First-principles data

8-formula-unit SrHfO₃ perovskite supercell with 1 Cd substituted for Sr, space group P4̄m2, zero stress, pseudocubic axes with a ≤ b ≤ c
functional: PBEsol on r2SCAN+rVV10 geometries
remark: not checked against measurements
mean Born effective charge of Sr along a: 2.49 e
mean Born effective charge of Sr along b: 2.49 e
mean Born effective charge of Sr along c: 2.61 e
mean Born effective charge of Cd along a: 2.33 e
mean Born effective charge of Cd along b: 2.33 e
mean Born effective charge of Cd along c: 2.74 e